{"compound": "bare Ru(0001) surface", "system": "reaction Ru(acac)3 → Ru(acac)2* + acac* (Ru(acac)3 = tris(acetylacetonato)ruthenium) at a full inhibitor layer of (dimethylamino)trimethylsilane (bound by SiMe3(NMe2) → SiC5H14N* + ½ H2; 1.9 per nm²), 1.57 nm² surface unit cell, gas-phase pressure of 10 Pa", "method": "transition-state theory on r2SCAN+rVV10", "remark": "not checked against measurements; from a constrained structure, not a true saddle; the inhibitors move aside, over an unknown barrier; with estimated vibrations", "log10 of the forward prefactor in s⁻¹ at 250 °C, with the adsorbed state as the initial state": 8.6, "decadic logarithm of the rate coefficient in s⁻¹ for reaction out of the adsorbed state at 250 °C": -25.2}
{"compound": "amorphous HfO2 with 6.7 OH per nm²", "system": "HfCl4 adsorbed on a full inhibitor layer of aniline (bound by aniline + OH* → C6H6N* + H2O; 4.2 per nm²), less one molecule per cell,, 1.19 nm² cell, gas at 10 Pa", "method": "transition-state theory on optB88-vdW//r2SCAN+rVV10", "remark": "not checked against measurements; it binds more strongly between the inhibitors; one patch of a glass that a learned potential made; rates may be too high at low temperature; with estimated vibrations", "log10 θ_eq of the intact molecule at 250 °C, neglecting reactions": -6.2}